Relaxed structures from a DFT study of Pt(MeCp)Me3 adsorbed on Ge(100)-(2×1), with one H on each dimer atom

They can include metastable forms and reference structures, such as a clean host or a free molecule. Learned potentials proposed many of the starting structures, and made any amorphous part.

A slab (C9Ge56H40Pt), relaxed in r2SCAN+rVV10 with the first 32 atoms held:
106
Lattice="11.3135 0 0 0 11.3135 0 0 0 32" pbc="T T F"
H 3.677 0.849 5.007
H 9.331 0.846 5
H 4.808 1.98 5.007
H 10.467 1.982 5
H 0.846 3.674 5
H 6.505 3.677 5.007
H 1.982 4.811 5
H 7.637 4.808 5.007
H 3.674 6.503 5
H 9.334 6.505 5.007
H 4.811 7.639 5
H 10.465 7.637 5.007
H 0.849 9.334 5.007
H 6.503 9.331 5
H 1.98 10.465 5.007
H 7.639 10.467 5
Ge 2.828 0 5.937
Ge 8.485 0 5.937
Ge 0 2.828 5.937
Ge 5.657 2.828 5.937
Ge 2.828 5.657 5.937
Ge 8.485 5.657 5.937
Ge 0 8.485 5.937
Ge 5.657 8.485 5.937
Ge 1.414 1.414 7.352
Ge 7.071 1.414 7.352
Ge 4.243 4.243 7.352
Ge 9.899 4.243 7.352
Ge 1.414 7.071 7.352
Ge 7.071 7.071 7.352
Ge 4.243 9.899 7.352
Ge 9.899 9.899 7.352
Ge 11.291 0.023 8.755
Ge 8.507 2.807 8.758
Ge 2.806 2.852 8.758
Ge 0.023 5.635 8.76
Ge 5.635 5.678 8.757
Ge 2.851 8.461 8.758
Ge 8.464 8.506 8.759
Ge 5.679 11.292 8.759
Ge 4.243 1.418 10.084
Ge 7.068 4.242 10.083
Ge 9.902 7.072 10.087
Ge 1.415 9.901 10.078
Ge 9.903 1.415 10.251
Ge 1.418 4.245 10.257
Ge 4.242 7.066 10.254
Ge 7.071 9.898 10.253
Ge 2.828 -0.001 11.44
Ge 5.652 2.836 11.449
Ge 8.483 5.655 11.443
Ge 0.005 8.491 11.444
Ge 8.489 0.001 11.707
Ge 0.004 2.829 11.713
Ge 2.832 5.656 11.725
Ge 5.656 8.479 11.709
Ge 1.5 1.331 13
Ge 6.992 1.496 12.989
Ge 4.326 4.16 13.026
Ge 9.819 4.327 12.999
Ge 7.152 6.986 13.001
Ge 1.336 7.162 13.003
Ge 9.983 9.822 13
Ge 4.159 9.976 12.992
Ge 5.139 0.516 14.245
Ge 10.78 6.202 14.241
Ge 3.374 2.273 14.26
Ge 7.956 3.352 14.256
Ge 6.198 5.125 14.274
Ge 9.013 7.959 14.253
Ge 2.297 9.027 14.265
Ge 0.529 10.788 14.263
H 2.113 4.989 15.592
H 5.516 0.139 15.689
H 3.009 2.603 15.713
H 8.328 2.951 15.696
H 5.849 5.508 15.723
H 11.162 5.822 15.675
H 8.643 8.326 15.702
H 2.682 8.675 15.71
H 0.152 11.172 15.705
H 10.938 3.354 16.141
H 2.766 6.424 16.411
C 2.589 5.352 16.507
H 3.546 4.844 16.635
H 9.178 5.309 16.849
C 11.151 3.393 17.199
H 1.549 1.955 17.427
H 0.204 7.192 17.404
C 0.866 2.657 17.878
C 9.26 5.041 17.903
H 1.821 7.557 18.04
Pt 1.353 4.933 18.105
C 10.444 4.17 18.152
H 8.339 4.523 18.184
C 0.93 6.947 18.183
H 9.315 5.962 18.485
H 3.538 6.277 18.799
C 3.007 5.427 19.226
H 0.502 7.171 19.163
C 0.788 2.987 19.253
H 3.677 4.566 19.251
C 11.051 3.932 19.432
H 1.438 2.614 20.029
H 2.688 5.675 20.24
H 10.727 4.357 20.37

A slab (C9Ge56H40Pt), relaxed in r2SCAN+rVV10 with the first 32 atoms held:
106
Lattice="11.3135 0 0 0 11.3135 0 0 0 32" pbc="T T F"
H 3.677 0.849 5.007
H 9.331 0.846 5
H 4.808 1.98 5.007
H 10.467 1.982 5
H 0.846 3.674 5
H 6.505 3.677 5.007
H 1.982 4.811 5
H 7.637 4.808 5.007
H 3.674 6.503 5
H 9.334 6.505 5.007
H 4.811 7.639 5
H 10.465 7.637 5.007
H 0.849 9.334 5.007
H 6.503 9.331 5
H 1.98 10.465 5.007
H 7.639 10.467 5
Ge 2.828 0 5.937
Ge 8.485 0 5.937
Ge 0 2.828 5.937
Ge 5.657 2.828 5.937
Ge 2.828 5.657 5.937
Ge 8.485 5.657 5.937
Ge 0 8.485 5.937
Ge 5.657 8.485 5.937
Ge 1.414 1.414 7.352
Ge 7.071 1.414 7.352
Ge 4.243 4.243 7.352
Ge 9.899 4.243 7.352
Ge 1.414 7.071 7.352
Ge 7.071 7.071 7.352
Ge 4.243 9.899 7.352
Ge 9.899 9.899 7.352
Ge 11.292 0.022 8.756
Ge 8.509 2.806 8.757
Ge 2.807 2.85 8.758
Ge 0.022 5.634 8.76
Ge 5.632 5.679 8.755
Ge 2.849 8.463 8.758
Ge 8.464 8.507 8.758
Ge 5.679 11.291 8.76
Ge 4.242 1.415 10.086
Ge 7.067 4.242 10.076
Ge 9.9 7.071 10.086
Ge 1.414 9.902 10.082
Ge 9.904 1.414 10.252
Ge 1.415 4.239 10.257
Ge 4.239 7.067 10.251
Ge 7.074 9.899 10.254
Ge 2.824 0.004 11.448
Ge 5.66 2.828 11.444
Ge 8.475 5.656 11.437
Ge 0.002 8.489 11.445
Ge 8.493 0.002 11.712
Ge 0.003 2.823 11.72
Ge 2.828 5.653 11.716
Ge 5.654 8.481 11.703
Ge 1.499 1.327 13.024
Ge 6.997 1.497 12.999
Ge 4.329 4.156 13.006
Ge 9.808 4.324 12.988
Ge 7.144 6.988 12.996
Ge 1.328 7.151 13.001
Ge 9.986 9.819 13.005
Ge 4.16 9.974 12.989
Ge 5.14 0.514 14.247
Ge 10.754 6.197 14.233
Ge 3.385 2.281 14.263
Ge 7.955 3.362 14.263
Ge 6.187 5.127 14.267
Ge 9.002 7.961 14.25
Ge 2.311 9.005 14.262
Ge 0.539 10.767 14.279
H 5.515 0.135 15.691
H 3.062 2.652 15.717
H 8.34 2.985 15.705
H 5.808 5.504 15.71
H 11.114 5.83 15.674
H 8.632 8.326 15.697
H 2.726 8.623 15.692
H 0.157 11.131 15.725
H 0.233 3.456 15.844
H 2.146 5.358 15.838
H 0.223 7.983 16.579
H 0.905 2.156 16.825
C 0.459 3.153 16.868
C 2.152 5.132 16.895
H 10.832 3.069 17.416
H 9.806 5.252 17.423
C 1.393 4.112 17.526
H 3.648 6.592 17.715
C 0.394 8.063 17.657
H 1.278 8.68 17.834
C 2.953 5.785 17.889
H 10.843 8.545 18.113
H 9.458 6.824 18.171
C 10.001 5.886 18.293
Pt 0.721 6.184 18.44
C 1.71 4.141 18.922
C 2.687 5.162 19.131
H 9.644 5.383 19.193
H 1.318 3.47 19.671
H 3.123 5.433 20.08
C 0.267 7.089 20.232
H 10.601 7.564 20.201
H 1.024 7.842 20.454
H 0.268 6.324 21.011
